Simulation summary

| Formula | Case | Method | Remark | Binding energy E_b of the aluminum 2p3/2 level with respect to the vacuum level of the surface without adsorbates (calibrated to one measured line) [eV] |
|---|---|---|---|---|
| amorphous Al₂O₃ with 7.2 F atoms/nm² | surface Al atom (bonded to 4 O and F, and to O of the adsorbate; 1.8 Å below the adsorbate-free surface's top heavy atom) beside intact adsorbed RuO4, adsorbate coverage of 0.90 per nm² | r²SCAN ΔSCF on r²SCAN+rVV10 geometries | its lab check passed, but had no case like this; one small patch, and a learned potential made the glass; the surface is metastable, as it has a lower form; its calibration, in a metal, may not carry over | 81.85 |